First-principles data

* NbW2Mo3Co7 (R3m), -3.6% biaxial strain in the (0001) plane: mBEEF net moment 0.8 μB per atom
* Na4BiCo3O8 (R-3m, No. 166): DFT (r2SCAN) net moment 0.6 μB per atom
* MoCo2Pt (I4/mmm), at 10 GPa: TPSS net moment 0.0 μB per atom
* FeCo3Si2 (Cm), Cm order with 53% unlike pairs: DFT (PBEsol) net moment 0.6 μB per atom
* FeCoSn4 (I422, No. 97): DFT (PBEsol) net moment 0.1 μB per atom
* RuNi3Cu2 (P3m1): GAM net moment 0.4 μB per atom
* IrCr2SbO8 (Cmmm, No. 65), -0.75% uniaxial strain along [001]: hybrid DFT (HSE06) (remark: doubtful) net moment 0.3 μB per atom
* Cs3FeSe4 (I4/mmm): SCAN+rVV10 (remark: not the ground state) net moment 0.6 μB per atom